Computed values

CdHgZn2S4 (I-4) | DFT-PBEsol | formation enthalpy -0.6 eV/atom
GeIr<sub>2</sub>Zn (#225) | MACE-MPA-0 (machine-learned potential) | formation enthalpy -0.2 eV/atom
MgPtScZn (#216) | PET-MAD-S 1.6 (machine-learned potential) | formation enthalpy -0.8 eV/atom
ordered GaTe<sub>0.25</sub>S<sub>0.75</sub> (#156) | r²SCAN+D3(BJ) | formation enthalpy -0.7 eV/atom